Simulation summary

According to PET-MAD-S 1.6 (machine-learned potential), Sr₄Cu₄Si₇Ge (space group Cm, monoclinic) (remark: doubtful: this method may have relaxed the cell to another structure than the given one) has a ΔH_mix relative to SrCuSi₂ (Cmcm) and SrCuGe₂ (Cmcm) of -1.668 meV atom⁻¹.

According to HSE12s, W3VS6Se2 (space group Imm2) has a near-Fermi-level density of states (DOS, window half-width ≈ 0.4 eV) of 0.216 states/eV per atom.